| crystal | symmetry | system | functional | remark | overall energy of reaction per atom etched [eV] |
|---|---|---|---|---|---|
| Cu2O (111) surface, no adsorbates | - | reaction Cu* + Hhfac(g) → Cu vacancy holding 1 H + Cu(hfac)(g) at a top Cu atom (originally bonded to 1 O), periodic surface cell, 1.24 nm² in area | r²SCAN+rVV10 | this method missed its lab check on which materials etch; its electronic state is in doubt | 1.52 |
| amorphous AlF3 | - | reaction Al* + 3 F* + 2 SiI4(g) → Al vacancy + AlFI2(g) + 2 SiFI3(g) at a top Al atom (originally bonded to 5 F), periodic surface cell, 1.39 nm² in area | ωB97M-V//r²SCAN+rVV10 | r2SCAN+rVV10 missed its lab check on which materials etch; one site of one small amorphous model | 3.70 |
| Cl-terminated m-HfO2(-111) (9.2 Cl nm⁻²) | - | reaction Hf* + 4 Cl* + N2H4(g) → Hf vacancy + HfCl4(N2H4)(g) at a top Hf atom (originally bonded to 4 O and 3 Cl), periodic surface cell, 1.31 nm² in area | r²SCAN+rVV10 | not checked against measurements; includes the strain of a crowded layer; may include a rearrangement of the surface | 0.36 |
| β-Ga2O3(010) slab with a fluorinated surface holding 11.6 F per nm² | - | reaction Ga* + 3 F* + 2 HNMe2(g) → Ga vacancy + GaF(NMe2)2(g) + 2 HF(g) at a top Ga atom (originally bonded to 3 F and 2 O), periodic surface cell, 1.37 nm² in area | r²SCAN+rVV10 | this method missed its lab check on which materials etch; the surface is metastable, as it has a lower form | 5.74 |
| MgCl2(10-14) | - | reaction Mg* + 2 Cl* + 2 NH3(g) → Mg vacancy + Mg(NH2)2(g) + 2 HCl(g) at a top Mg atom (originally bonded to 5 Cl), periodic surface cell, 1.56 nm² in area | ωB97M-V//r²SCAN+rVV10 | r2SCAN+rVV10 missed its lab check on which materials etch | 6.39 |
| bulk rhodium | Fm-3m | etch reaction Rh(s) + 2 HCl(g) + 3 CO(g) → RhCl2(CO)3(g) + H2(g) | rev-vdW-DF2//r²SCAN+rVV10 | only r2SCAN+rVV10 has a lab check's verdict | -1.01 |
| bare CoO(100) | - | reaction Co* + 2 Hacac(g) → Co vacancy holding 2 H + Co(acac)2(g) at a top Co atom (originally bonded to 5 O), 1.42 nm² cell | RPBE//r²SCAN+rVV10 | r2SCAN+rVV10 missed its lab check on which materials etch; a structure isn't fully relaxed; another spin state is close in energy | -0.74 |
| BaF2(111) | - | reaction Ba* + 2 F* + 2 Hacac(g) → Ba vacancy + Ba(acac)2(g) + 2 HF(g) at a top Ba atom (originally bonded to 7 F), periodic surface cell, 1.48 nm² in area | r²SCAN+rVV10 | this method missed its lab check on which materials etch | 5.53 |
| amorphous Al2O3 with 7.2 F per nm² | - | reaction Al* + 3 F* + 2 Hhfac(g) → Al vacancy + AlF(hfac)2(g) + 2 HF(g) at a top Al atom (originally bonded to 2 O and 2 F), 1.11 nm² cell | RPBE//r²SCAN+rVV10 | r2SCAN+rVV10 missed its lab check on which materials etch; one patch of a glass that a learned potential made; the surface is metastable, as it has a lower form | 1.29 |
| β-ZrF4(100) slab | - | reaction Zr* + 4 F* + 3 Hacac(g) → Zr vacancy + ZrF(acac)3(g) + 3 HF(g) at a top Zr atom (originally bonded to 6 F), periodic surface cell, 1.54 nm² in area | HSE06-D3(BJ)//r²SCAN+rVV10 | r2SCAN+rVV10 missed its lab check on which materials etch | 2.96 |
| NiCl2 bulk | R-3m | etch reaction NiCl2(s) + THF(g) → NiCl2(THF)(g) | RPBE//r²SCAN+rVV10 | only r2SCAN+rVV10 has a lab check's verdict | 0.49 |
| unmodified (-111) face of monoclinic-phase ZrO2 | - | reaction Zr* + 4 Hacac(g) → Zr vacancy holding 4 H + Zr(acac)4(g) at a top Zr atom (originally bonded to 6 O), periodic surface cell, 1.33 nm² in area | HSE06-D3(BJ)//r²SCAN+rVV10 | r2SCAN+rVV10 missed its lab check on which materials etch | -1.87 |
| fluorinated rutile SnO2(110), with 9.3 F per nm² | - | reaction Sn* + 4 F* + 4 Sn(acac)2(g) → Sn vacancy + Sn(acac)4(g) + 4 SnF(acac)(g) at a top Sn atom (originally bonded to 5 O and 1 F), 1.29 nm² cell | HSE06-D3(BJ)//r²SCAN+rVV10 | r2SCAN+rVV10 missed its lab check on which materials etch; sensitive to the slab's thickness | 5.30 |
| InF3(01-12) | - | reaction In* + 3 F* + 3 Hhfac(g) → In vacancy + In(hfac)3(g) + 3 HF(g) at a top In atom (originally bonded to 6 F), periodic surface cell, 1.17 nm² in area | ωB97M-V//r²SCAN+rVV10 | r2SCAN+rVV10 missed its lab check on which materials etch | 2.83 |
| bulk In2O3 | Ia-3 | etch reaction 1/2 In2O3(s) + 3 Hhfac(g) → In(hfac)3(g) + 1.5 H2O(g) | HSE06-D3(BJ)//r²SCAN+rVV10 | only r2SCAN+rVV10 has a lab check's verdict | -0.10 |
| bulk ZnF2 | P42/mnm | etch reaction ZnF2(s) + 2 Hhfac(g) → Zn(hfac)2(g) + 2 HF(g) | ωB97M-V//r²SCAN+rVV10 | only r2SCAN+rVV10 has a lab check's verdict; a structure isn't fully relaxed | 1.40 |
| bulk CdF2 | Fm-3m | etch reaction CdF2(s) + Hhfac(g) → CdF(hfac)(g) + HF(g) | r²SCAN+rVV10 | - | 2.86 |
| GaF3(01-12) at its fivefold site | - | reaction Ga* + 3 F* + 3 Hacac(g) → Ga vacancy + Ga(acac)3(g) + 3 HF(g) at a top Ga atom (originally bonded to 5 F), 2.01 nm² cell | RPBE//r²SCAN+rVV10 | r2SCAN+rVV10 missed its lab check on which materials etch | 2.12 |
| bulk MnCl2 | R-3m | etch reaction MnCl2(s) + 2 CO(g) → MnCl2(CO)2(g) | RPBE//r²SCAN+rVV10 | only r2SCAN+rVV10 has a lab check's verdict; another spin state is close in energy | 0.35 |
| LiF(100) | - | reaction Li* + F* + SiI4(g) → Li vacancy + LiI(g) + SiFI3(g) at a top Li atom (originally bonded to 5 F), 1.18 nm² cell | r²SCAN+rVV10 | this method missed its lab check on which materials etch | 3.07 |
| HfF4(100) with one added HfF4 unit | - | reaction Hf* + 4 F* + NH3(g) → HfF4(NH3)(g) at the added Hf atom (originally bonded to 6 F), 1.52 nm² cell | rev-vdW-DF2//r²SCAN+rVV10 | not checked against measurements | 0.40 |
| bulk CaF2 | Fm-3m | etch reaction CaF2(s) + CH4(g) → CaF(CH3)(g) + HF(g) | RPBE//r²SCAN+rVV10 | only r2SCAN+rVV10 has a lab check's verdict | 5.84 |
| ZnO bulk | P63mc | etch reaction ZnO(s) + 2 HCl(g) + 2 pyridine(g) → ZnCl2(py)2(g) + H2O(g) (py = pyridine) | r²SCAN+rVV10 | - | -2.07 |
| YF3(010) | - | reaction Y* + 3 F* + HCOOH(g) → Y vacancy + YF2(HCOO)(g) + HF(g) at a top Y atom (originally bonded to 8 F), periodic surface cell, 1.66 nm² in area | HSE06-D3(BJ)//r²SCAN+rVV10 | r2SCAN+rVV10 missed its lab check on which materials etch | 5.56 |